crystal  space group  method  Tc (anisotropic Eliashberg, r2SCAN) [K]  observed
TaScC  Pmmn  anisotropic Eliashberg theory in r2SCAN  0.0  -
Hf3GeN  Cmcm  anisotropic Eliashberg theory in r2SCAN  0.5  -
NbGa3  I4/mmm  anisotropic Eliashberg theory in r2SCAN  0.0  -
ScC  Pnma  anisotropic Eliashberg theory in r2SCAN  1.2  -
Sc2Zr3N4  C2/m  anisotropic Eliashberg theory in r2SCAN  3.0  -
Sc₅As₂Se₄  C2/m  anisotropic Eliashberg theory in r2SCAN  0.0  -
ZnHo₂Sb₄  P-4m2  anisotropic Eliashberg theory in r2SCAN  0.4  -
Pd5Si2  C2/c  anisotropic Eliashberg theory in r2SCAN  0.2  -
ordered Hf₀.₈Zr₀.₂N  R3m  anisotropic Eliashberg theory in r2SCAN  20.7  -
ThGeS  I4/mmm  anisotropic Eliashberg theory in r2SCAN  5.6  -
Th3C2O  Immm  anisotropic Eliashberg theory in r2SCAN  3.8  -
Sn₃Ti₅O  P6₃/mcm  anisotropic Eliashberg theory in r2SCAN  0.4  -
rocksalt TiN  Fm-3m  anisotropic Eliashberg theory in r2SCAN  12.1  superconducting temperature = 4.8 K (fcc)
LaPd3S4  Pm-3n  anisotropic Eliashberg theory in r2SCAN  0.6  -
Sc2MgO  R-3m  anisotropic Eliashberg theory in r2SCAN  1.0  -
Y₃As₂Te  P-3m1  anisotropic Eliashberg theory in r2SCAN  0.0  -
CuHfSiAs  P4/nmm  anisotropic Eliashberg theory in r2SCAN  0.0  -
Sc₂LiO₃  Cmmm  anisotropic Eliashberg theory in r2SCAN  3.8  -
testibiopalladite (PdSbTe)  -  anisotropic Eliashberg theory in r2SCAN  0.0  PdSbTe (phase not stated): superconducting temperature = 1.2 K
NbZr₅C₆  C2/m  anisotropic Eliashberg theory in r2SCAN  0.3  -
In₅Ba  P6/mmm  anisotropic Eliashberg theory in r2SCAN  4.9  -
GaPr₃Ge₃  Imm2  anisotropic Eliashberg theory in r2SCAN  0.3  -
VTiC₂  R-3m  anisotropic Eliashberg theory in r2SCAN  6.0  -
Al₄Hf₃C₆  R-3m  anisotropic Eliashberg theory in r2SCAN  0.0  -
CuRhZr  Cmcm  anisotropic Eliashberg theory in r2SCAN  0.4  -
LiAu3Cd  C2/c  anisotropic Eliashberg theory in r2SCAN  0.0  -
Lu5SbTe5  C2/m  anisotropic Eliashberg theory in r2SCAN  0.0  -
Ba2Pt  R-3m  anisotropic Eliashberg theory in r2SCAN  0.0  -
FeB-type HfSi  -  anisotropic Eliashberg theory in r2SCAN  0.0  -
Cu₄Sc₃Ge₄  Immm  anisotropic Eliashberg theory in r2SCAN  0.0  -
rocksalt LaO  -  anisotropic Eliashberg theory in r2SCAN  12.6  -
Sn₅In₂Ir₅  I4mm  anisotropic Eliashberg theory in r2SCAN  0.5  -